DFT results

Within DFT (r2SCAN), PdSb2 (Pnnm) (uniaxially strained by +1.2% along [010]) is found to have a DOS within ~0.2 eV of E_F of 0.371 states/eV per atom, an energy relative to the unstrained structure of 1.558 meV per atom and a uniaxial tensile stress (negative in compression) of 1.660 GPa. KBaSb (F-43m) was studied in hybrid DFT (HSE06), where its bulk elastic modulus equals 20 GPa. La6P2Se3S (C2) was studied in HSEsol, where its average volume per atom equals 26.7 Å³ per atom. IrNi (Pmmn) was studied in MACE-MPA-0 (machine-learned potential), where its bulk elastic modulus equals 285 GPa.